Compound; Space group; Case; Method; Calculated band gap [eV]; measured
chalcopyrite CuGaSe2; I-42d; +0.8% biaxial strain in the (110) plane; hybrid DFT (HSE06); 1.38; unstrained CuGaSe2 (chalcopyrite, I-42d): band gap 1.7 eV (298 K)
NbMo2S3Se3; P3m1; -; HSE06+D3(BJ); 0.00; -
Mo2SnS2Se4; P3m1; -; hybrid DFT (HSE06); 0.22; -
BaZn2P2; P-3m1; -; hybrid DFT (HSE06); 1.23; -